Computed values

compound; symmetry; theory; lowest zone-center optical phonon frequency (negative if imaginary) [cm^-1]
Zr2CrN; R-3m; HSE; 93.60